{"compound": "amorphous InGaZnO4 of low density (5.53 g/cm³)", "system": "O atom (bonded to 1 In, 1 Ga and 2 Zn; 2.41 Å from the defect) at an O vacancy holding two H (charge 0; as two H on metals; the missing O was bonded to 1 In and 2 Ga; nearest metals Ga at 1.6 Å, In at 2.2 Å, Ga at 2.5 Å, Zn at 2.9 Å and Ga at 3.6 Å)", "method": "LAK on r2SCAN geometries", "remark": "such values missed their lab check; a learned potential made the glass", "quadrupole coupling C_Q of ¹⁷O [MHz]": -2.07}